Simulation summary

Calculations on orthorhombic Fe2VO4 (No. 74) with r2SCAN+U+rVV10 yield a heat of formation of -1.95 eV/atom.
With DFT (PBE), we obtain for Ba2TiSnO6 (P4/mmm) a heat of formation of -2.62 eV/atom.
With DFT (r2SCAN), we obtain for tetragonal K4Ag3O4 (No. 139) a heat of formation of -0.78 eV/atom.
Calculations on trigonal Ta2NbS6 (No. 156) with r2SCAN+rVV10 yield a heat of formation of -1.21 eV/atom.